We ran PBE+D3(BJ) on a 2D sheet of GeP2Si (Cm, no. 8) (1-layer slab) and found that its ΔHf is 0.0 eV/atom.
When AlAuNb6 (Pm-3, no. 200) is calculated with PET-MAD-S 1.6 (machine-learned potential), the ΔHf is -0.2 eV/atom.